{"formula": "breaking of the Ge-O bond in a cluster model of GeO2, Ge(OH)3-OGeH3, by aqueous H2O2 along a pathway that preserves the latter's O-O bond", "case": "3 further explicit waters, etchant at 1 mol/L, associative path", "xc": "LC-ωPBE-D3(BJ)/SMD//B3LYP-D4", "remark": "this method missed its lab check; in ωB97M-V/SMD it lies below a neighboring minimum, so is no barrier from that side", "Gibbs free energy of TS3 (H transfer) relative to the separated reactants at 25 °C [kJ/mol]": 56.1}
{"formula": "aqueous-phase scission of the germanium–oxygen bond in GeCl2(OH)-OGeH3 (a molecular model for GeO2) by HF", "case": "3 further explicit waters, etchant at 1 mol/L, associative path", "xc": "ωB97M-V/SMD//B3LYP-D4", "remark": "this method missed its lab check; the vibrations don't confirm a saddle", "G(TS3, Ge-O breaking) − ΣG(isolated reactants) at 25 °C [kJ/mol]": 40.9}
{"formula": "the aqueous cleavage of the Si-O bond of SiF3-OSi(OH)3 (a cluster model of SiO2) by F⁻ with NH4⁺", "case": "3 further explicit waters, etchant at 1 mol/L, its parts already together, associative path", "xc": "LC-ωPBE-D3(BJ)/SMD//B3LYP-D4", "remark": "this method missed its lab check; in ωB97M-V/SMD it lies below a neighboring minimum, so is no barrier from that side", "Gibbs energy ΔG of transition state 3 (involving 2 hydrogen transfers) at 25 °C referenced to the reactants at infinite separation [kJ/mol]": -2.6, "ΔG‡ of TS4 (H transfer) measured from the separated reactants at 25 °C [kJ/mol]": -1.7}
{"formula": "NH3-aided reaction of Si(NH2)3-N(SiH3)2 (SiN cluster model) with liquid water to break the Si-N bond", "case": "3 further explicit waters, etchant at 1 mol/L, associative path", "xc": "ωB97M-V/C-PCM//B3LYP-D4", "remark": "this method missed its lab check; in ωB97M-V/SMD it lies below a neighboring minimum, so is no barrier from that side", "Gibbs energy ΔG of transition state 3 (involving 2 hydrogen transfers) at 25 °C referenced to the reactants at infinite separation [kJ/mol]": 53.0}
{"formula": "the aqueous cleavage of the Si-H bond of Si(AsH2)(SiH3)(OH)-H (a cluster model of silicon with arsenic) by OH⁻", "case": "3 further explicit waters, etchant at 1 mol/L, associative path", "xc": "ωB97M-V/SMD//B3LYP-D4", "remark": "this method missed its lab check; in ωB97M-V/SMD it lies below a neighboring minimum, so is no barrier from that side", "Gibbs free energy of TS3 (H transfer) relative to the separated reactants at 25 °C [kJ/mol]": 19.5}
{"formula": "reaction of the SiGe model cluster SiH2(GeH3)-GeH3 with HF2⁻ and NH4⁺ in water that breaks the Si–Ge bond", "case": "3 further explicit waters, etchant at 1 mol/L, its parts already together, associative path", "xc": "r2SCAN-D4/SMD//B3LYP-D4", "remark": "this method missed its lab check; no saddle was found, so a constrained structure stands in for it", "G_rel of TS3 (Si–F formation + H transfer, 25 °C, zero at isolated reactants) [kJ/mol]": 86.7}
{"formula": "aqueous-phase Si–O bond scission in the SiO2 cluster model Si(OH)2F-OSiH3 by HF in the presence of HCl", "case": "3 further explicit waters, etchant at 1 mol/L, its parts already together, associative path", "xc": "ωB97M-V/C-PCM//B3LYP-D4", "remark": "this method missed its lab check; in ωB97M-V/SMD it lies below a neighboring minimum, so is no barrier from that side", "G(TS3, Si-O breaking) − ΣG(isolated reactants) at 25 °C [kJ/mol]": 28.6}
{"formula": "aqueous cleavage of the Ge-O bond of GeF3-OSiH3 (a cluster model of SiGe's oxide) by H2O2 (keeping its O-O bond)", "case": "3 further explicit waters, etchant at 1 mol/L, associative path", "xc": "PBE0-D3(BJ)/SMD//B3LYP-D4", "remark": "this method missed its lab check; in ωB97M-V/SMD it lies below a neighboring minimum, so is no barrier from that side", "Gibbs free energy of TS3 (H transfer) relative to the separated reactants at 25 °C [kJ/mol]": -10.4}
{"formula": "the aqueous cleavage of the Si-N bond of Si(NHSiH3)2(OH)-NHSiH3 (a cluster model of silicon nitride) by OH⁻ with N(CH3)4⁺", "case": "3 further explicit waters, etchant at 1 mol/L, its parts already together, associative path", "xc": "PBE0-D3(BJ)/SMD//B3LYP-D4", "remark": "this method missed its lab check; in ωB97M-V/SMD it lies below a neighboring minimum, so is no barrier from that side", "G(TS3, Si-N breaking) − ΣG(isolated reactants) at 25 °C [kJ/mol]": 44.7}
{"formula": "reaction of NH2OH, via its O atom, with the WO3 cluster model WO2(OH)-OWO2OH that breaks the W–O bond in aqueous solution", "case": "3 further explicit waters, etchant at 1 mol/L, a path on which the metal first binds the new group", "xc": "r2SCAN-D4/SMD//B3LYP-D4", "remark": "this method missed its lab check; no saddle was found, so a constrained structure stands in for it; in ωB97M-V/SMD it lies below a neighboring minimum, so is no barrier from that side; includes the metal's uptake of water; the metal may hold too few waters; forms with a further bridge, which can be much lower, were left out", "G(TS3, W-O breaking) − ΣG(isolated reactants) at 25 °C [kJ/mol]": -10.0}
{"formula": "the aqueous cleavage of the Si-N bond of Si(NH2)3-NHSiH3 (a cluster model of silicon nitride) by F⁻ with NH4⁺", "case": "3 further explicit waters, etchant at 1 mol/L, its parts already together, associative path", "xc": "LC-ωPBE-D3(BJ)/SMD//B3LYP-D4", "remark": "this method missed its lab check; in ωB97M-V/SMD it lies below a neighboring minimum, so is no barrier from that side", "G(TS3, Si-N breaking) − ΣG(isolated reactants) at 25 °C [kJ/mol]": 31.1}
{"formula": "the aqueous cleavage of the Si-N bond of Si(NHSiH3)3-NH2 (a cluster model of silicon nitride) by water (helped by H2SO4)", "case": "3 further explicit waters, etchant at 1 mol/L, its parts already together, associative path", "xc": "r2SCAN-D4/SMD//B3LYP-D4", "remark": "this method missed its lab check; in ωB97M-V/SMD it lies below a neighboring minimum, so is no barrier from that side", "Gibbs free energy of TS3 (H transfer) relative to the separated reactants at 25 °C [kJ/mol]": -16.7}
{"formula": "the aqueous cleavage of the Si-O bond of Si(OSiH3)2(NH2)-OSiH3 (a cluster model of silicon oxynitride) by acid hydrolysis with H3O⁺", "case": "3 further explicit waters, etchant at 1 mol/L, associative path", "xc": "ωB97M-V/SMD//B3LYP-D4", "remark": "this method missed its lab check; in ωB97M-V/SMD it lies below a neighboring minimum, so is no barrier from that side", "Gibbs free energy of TS3 (H transfer) relative to the separated reactants at 25 °C [kJ/mol]": 18.5}
{"formula": "H3PO4-aided reaction of Si(NHSiH3)(NH2)2-NHSiH3 (SiN cluster model) with liquid water to break the Si-N bond", "case": "3 further explicit waters, etchant at 1 mol/L, associative path", "xc": "LC-ωPBE-D3(BJ)/SMD//B3LYP-D4", "remark": "this method missed its lab check; in ωB97M-V/SMD it lies below a neighboring minimum, so is no barrier from that side", "Gibbs energy ΔG of transition state 3 (involving 2 hydrogen transfers) at 25 °C referenced to the reactants at infinite separation [kJ/mol]": -6.4, "ΔG‡ of TS4 (H transfer) measured from the separated reactants at 25 °C [kJ/mol]": -37.3, "ΔG(TS5) vs. separated reactants (H transfer, 25 °C) [kJ/mol]": -30.4}
{"formula": "bond-cleaving attack of HF, accompanied by HCl, on the Si–N bond of the Si3N4 cluster model Si(NH2)3-N(SiH3)2 in water", "case": "3 further explicit waters, etchant at 1 mol/L, its parts already together, associative path", "xc": "ωB97M-V/C-PCM//B3LYP-D4", "remark": "this method missed its lab check; in ωB97M-V/SMD it lies below a neighboring minimum, so is no barrier from that side", "Gibbs free energy of TS3 (H transfer) relative to the separated reactants at 25 °C [kJ/mol]": -79.2}
{"formula": "ring opening of SiH2(SiH2)3 (an amorphous Si cluster model) by HF2⁻ in aqueous solution at the Si-Si bond of SiH2-SiH2", "case": "3 further explicit waters, etchant at 1 mol/L, associative path", "xc": "ωB97M-V/SMD//B3LYP-D4", "remark": "this method missed its lab check; no saddle was found, so a constrained structure stands in for it", "Gibbs free energy of the third transition state (Si–F bond formation with 2 H transfers) relative to the separated reactants at 25 °C [kJ/mol]": 38.4}
{"formula": "Si–H bond-breaking reaction of Si(GeH3)F2–H, a cluster model for SiGe, with OH⁻(aq)", "case": "3 further explicit waters, etchant at 1 mol/L, associative path", "xc": "ωB97M-V/C-PCM//B3LYP-D4", "remark": "this method missed its lab check; in ωB97M-V/SMD it lies below a neighboring minimum, so is no barrier from that side", "Gibbs energy ΔG of transition state 3 (involving 2 hydrogen transfers) at 25 °C referenced to the reactants at infinite separation [kJ/mol]": 4.5}
{"formula": "the aqueous cleavage of the Sn-O bond of Sn(OH)3-OSn(OH)3 (a cluster model of SnO2) by F⁻", "case": "6 further explicit waters, etchant at 1 mol/L, a path on which the metal first binds the new group", "xc": "r2SCAN-D4/SMD//B3LYP-D4", "remark": "this method missed its lab check; no saddle was found, so a constrained structure stands in for it; includes the metal's uptake of water; the metal may hold too few waters; forms with a further bridge, which can be much lower, were left out", "G(TS3, Sn-O breaking) − ΣG(isolated reactants) at 25 °C [kJ/mol]": -71.2}
{"formula": "the aqueous cleavage of the Si-N bond of Si(NH2)2F-NHSiH3 (a cluster model of silicon nitride) by water", "case": "2 further explicit waters, in pure water, associative path", "xc": "DLPNO-CCSD(T)/CBS//B3LYP-D4 plus ωB97M-V/SMD solvation", "remark": "this method missed its lab check; in ωB97M-V/SMD it lies below a neighboring minimum, so is no barrier from that side", "Gibbs free energy of TS3 (H transfer) relative to the separated reactants at 25 °C [kJ/mol]": 35.0, "ΔG‡ of TS4 (H transfer) measured from the separated reactants at 25 °C [kJ/mol]": 34.6}
{"formula": "Si–N scission reaction between F⁻ and a water-solvated silicon nitride cluster (Si(NH2)F2-N(SiH3)2)", "case": "3 further explicit waters, etchant at 1 mol/L, associative path", "xc": "r2SCAN-D4/SMD//B3LYP-D4", "remark": "this method missed its lab check; in ωB97M-V/SMD it lies below a neighboring minimum, so is no barrier from that side", "Gibbs free energy of TS3 (H transfer) relative to the separated reactants at 25 °C [kJ/mol]": 2.3}
{"formula": "Si-N cleavage reaction in silicon nitride wet etching by aqueous OH⁻ (model cluster Si(NH2)2(OH)-NHSiH3)", "case": "3 further explicit waters, etchant at 1 mol/L, associative path", "xc": "ωB97M-V/SMD//B3LYP-D4", "remark": "this method missed its lab check; in ωB97M-V/SMD it lies below a neighboring minimum, so is no barrier from that side", "G(TS3, Si-N breaking) − ΣG(isolated reactants) at 25 °C [kJ/mol]": 51.5}
{"formula": "the aqueous cleavage of the Si-O bond of Si(CH3)(OH)2-OSiH3 (a cluster model of a low-k organosilicate) by two HF", "case": "3 further explicit waters, etchant at 1 mol/L, its parts already together, associative path", "xc": "ωB97M-V/SMD//B3LYP-D4", "remark": "this method missed its lab check; in ωB97M-V/SMD it lies below a neighboring minimum, so is no barrier from that side", "G(TS3, Si-O breaking) − ΣG(isolated reactants) at 25 °C [kJ/mol]": 44.4}
{"formula": "H3O⁺-assisted Si–O scission of SiF3-OSi(NH2)3 (SiON cluster model) by HF in water", "case": "3 further explicit waters, etchant at 1 mol/L, its parts already together, associative path", "xc": "r2SCAN-D4/SMD//B3LYP-D4", "remark": "this method missed its lab check; in ωB97M-V/SMD it lies below a neighboring minimum, so is no barrier from that side", "Gibbs free energy of TS3 (H transfer) relative to the separated reactants at 25 °C [kJ/mol]": -54.7}
{"formula": "acetic acid attack in water that cleaves the Ga–As bond of a Ga(OH)2(H2O)-AsH2 cluster used to model GaAs", "case": "3 further explicit waters, etchant at 1 mol/L, a path on which the metal first binds the new group", "xc": "ωB97M-V/SMD//B3LYP-D4", "remark": "this method missed its lab check; in ωB97M-V/SMD it lies below a neighboring minimum, so is no barrier from that side; includes the metal's uptake of water; the metal may hold too few waters", "G(TS3, Ga-As breaking) − ΣG(isolated reactants) at 25 °C [kJ/mol]": 5.5}
{"formula": "hydrolysis of the Ge–O bond in the GeO2 cluster model GeCl3-OGeH3 by H2O in aqueous solution", "case": "3 further explicit waters, in pure water, associative path", "xc": "PBE0-D3(BJ)/SMD//B3LYP-D4", "remark": "this method missed its lab check; in ωB97M-V/SMD it lies below a neighboring minimum, so is no barrier from that side", "Gibbs free energy of TS3 (H transfer) relative to the separated reactants at 25 °C [kJ/mol]": 23.0}
{"formula": "aqueous-phase scission of the gallium–phosphorus bond in Ga(OH)2(H2O)-PH2 (a molecular model for GaP) by H3PO4", "case": "3 further explicit waters, etchant at 1 mol/L, a path on which the metal first binds the new group", "xc": "LC-ωPBE-D3(BJ)/SMD//B3LYP-D4", "remark": "this method missed its lab check; in ωB97M-V/SMD it lies below a neighboring minimum, so is no barrier from that side; includes the metal's uptake of water; the metal may hold too few waters", "G(TS3, Ga-P breaking) − ΣG(isolated reactants) at 25 °C [kJ/mol]": -28.6}
{"formula": "aqueous cleavage of the Si-N bond of Si(NH2)2(OH)-NHSiH3 (a cluster model of silicon nitride) by acetic acid", "case": "3 further explicit waters, etchant at 1 mol/L, associative path", "xc": "ωB97M-V/SMD//B3LYP-D4", "remark": "this method missed its lab check; in ωB97M-V/SMD it lies below a neighboring minimum, so is no barrier from that side", "Gibbs free energy of TS3 (H transfer) relative to the separated reactants at 25 °C [kJ/mol]": -8.0}
{"formula": "breaking of the silicon–silicon bond in SiH3-SiH3 (a molecular model of silicon) by the HF2⁻ ion in water", "case": "3 further explicit waters, etchant at 1 mol/L, associative path", "xc": "DLPNO-CCSD(T)/CBS//B3LYP-D4 plus ωB97M-V/SMD solvation", "remark": "this method missed its lab check; in ωB97M-V/SMD it lies below a neighboring minimum, so is no barrier from that side", "G_rel of TS3 (Si–F formation + H transfer, 25 °C, zero at isolated reactants) [kJ/mol]": 101.3, "ΔG(TS4) vs. separated reactants (2 H transfers, 25 °C) [kJ/mol]": 99.0}
{"formula": "Ga-O cleavage by HF(aq) in a model of Ga silicate (cluster: [Ga(OH)3-OSi(OH)3]⁻)", "case": "3 further explicit waters, etchant at 1 mol/L, a path on which the metal first binds the new group", "xc": "r2SCAN-D4/SMD//B3LYP-D4", "remark": "this method missed its lab check; in ωB97M-V/SMD it lies below a neighboring minimum, so is no barrier from that side; includes the metal's uptake of water; the metal may hold too few waters; forms with a further bridge, which can be much lower, were left out", "G(TS3, Ga-O breaking) − ΣG(isolated reactants) at 25 °C [kJ/mol]": -2.0}
{"formula": "rupture of the Si–N linkage of the Si(OH)2-NH moiety in a ring-shaped silicon nitride model cluster, Si(OH)2NH(SiH2NH)2, by H3PO4 in water", "case": "3 further explicit waters, etchant at 1 mol/L, associative path", "xc": "LC-ωPBE-D3(BJ)/SMD//B3LYP-D4", "remark": "this method missed its lab check", "G(TS3, Si-N breaking) − ΣG(isolated reactants) at 25 °C [kJ/mol]": 21.1, "Gibbs free energy of the product complex relative to the separated reactants at 25 °C [kJ/mol]": -47.8}
{"formula": "H3O⁺-assisted cleavage of the Si–N bond of Si(NH2)3-NHSi(OH)3 (a Si3N4 model cluster) by HF in water", "case": "3 further explicit waters, etchant at 1 mol/L, its parts already together, associative path", "xc": "LC-ωPBE-D3(BJ)/SMD//B3LYP-D4", "remark": "this method missed its lab check; in ωB97M-V/SMD it lies below a neighboring minimum, so is no barrier from that side", "Gibbs free energy of TS3 (H transfer) relative to the separated reactants at 25 °C [kJ/mol]": -82.8, "ΔG‡ of TS4 (H transfer) measured from the separated reactants at 25 °C [kJ/mol]": -102.2, "Gibbs energy of the seventh transition state relative to the separated reactants (H transfer, 25 °C) [kJ/mol]": -142.7}
{"formula": "aqueous reaction Si(OH)F2-OH + HF (Si-O bond cleavage)", "case": "3 further explicit waters, etchant at 1 mol/L, associative path", "xc": "ωB97M-V/SMD//B3LYP-D4", "remark": "this method missed its lab check; the vibrations don't confirm a saddle", "G(TS3, Si-O breaking) − ΣG(isolated reactants) at 25 °C [kJ/mol]": 22.3}